Task: estimate the BEEF-vdW result for hexagonal CuIn(10-10) surface (P6/mmm, No. 191) (film thickness 6.1 Å).
Answer: calculated band gap 0.00 eV

Task: estimate the HSE12 result for Mg substituting for Bi in SrPd2Bi (R-3m) (1 in 8) (remark: doubtful).
Answer: density of states within about 0.4 eV of the Fermi level 0.319 states/eV per atom

Task: estimate the r²SCAN result for MgCd6ZnS8 (P-42m).
Answer: lattice constant a 5.789 Å and lattice constant c 11.58 Å

Q: What does r²SCAN give for the (10-10) surface of Hf3Co2Au3 (P-62m) (18.0 Å film)?
A: The work function is 3.95 eV.

Task: estimate the r²SCAN result for tetragonal Ba2ScSnO6 (P4/mmm, No. 123).
Answer: density of states within about 0.4 eV of the Fermi level 0.720 states/eV per atom

Task: estimate the optB86b-vdW result for Ga_As in tetragonal CaNi2SiAs (I4mm, No. 107) (1 out of 5) (remark: doubtful: it includes the strain energy of another functional's geometry).
Answer: substitution energy 0.65 eV

Task: estimate the GGA-PBEsol result for monoclinic Ti8AlSb2(1 0 0) surface (C2/m, No. 12) (film thickness 13.3 Å).
Answer: work function 4.03 eV

Q: What does r2SCAN+D3(BJ) give for a 2D sheet of monoclinic ZrVTe4 (P2/m, No. 10) (layer number N = 1)?
A: The cleavage energy is 0.43 J/m².